First-principles data

compound & space group & functional & remark & E$_f$ [eV/atom] \\
\hline
Co$_2$Pt$_3$PdSi$_3$ & Amm2 & AM05 & doubtful: it includes the strain energy of another functional's geometry & -0.49 \\